Calculated properties

r2SCAN+rVV10 predicts that a surface O atom (bonded to Si, and to Hf of the adsorbate; 0.3 Å below the adsorbate-free surface's top heavy atom) beside the adsorbed product of the step O-HfCl3* + AcOH → O-HfCl2(OAc)* + HCl (earlier: HfCl4 binds at O-H and loses Cl as HCl) on α-cristobalite SiO2(101) slab with single (Q3) silanols at a coverage of 4.9 nm⁻² (coverage 0.61 × 10¹⁴ cm⁻²) (remark: the product may have lower forms) has an O–Si bond length of 1.62 angstrom and an oxygen–hafnium bond distance to the adsorbate of 1.94 angstrom.